Calculated properties

Within r2SCAN on HSE06 geometries, a Cu interstitial next to Sr at the Hf position in monoclinic HfO₂ (charge +2, spin 1/2, about C1 symmetry, nucleus: Hf with 7 O at 2.03 to 2.26 Å, 3.12 Å from the atom with the most spin) (remark: the isotropic part lacks core polarization) is found to have a ¹⁷⁷Hf isotropic hyperfine parameter a_iso of -7.02 MHz and a dipolar ¹⁷⁷Hf hyperfine coupling constant T (A∥ = a_iso + 2T) of -0.34 MHz.
Y at the Hf position next to La at the Hf position in ordered Hf₀.₅Zr₀.₅O₂ (space group Pc, No. 7) (polar orthorhombic phase, Hf and Zr in alternate (001) planes, charge -1, spin 1/2, about C1 symmetry, nucleus: Hf with 7 O at 2.05 to 2.19 Å, 3.12 Å from the atom with the most spin) was studied in DD-PBE0 on HSE06 geometries (remark: this charge is never the stable one; the isotropic part lacks core polarization), where its ¹⁷⁷Hf isotropic hyperfine parameter a_iso equals -7.62 MHz and its dipolar ¹⁷⁷Hf hyperfine coupling constant T (A∥ = a_iso + 2T) equals -0.26 MHz.